NaIrF₆ (R3̄m, rhombohedral) was studied in mTASK, where its max. atomic spin moment ms equals 1.419 Bohr magnetons. NiZrO₃ (R3̄, rhombohedral) was studied in M06-SX, where its max. atomic spin moment ms equals 1.766 Bohr magnetons.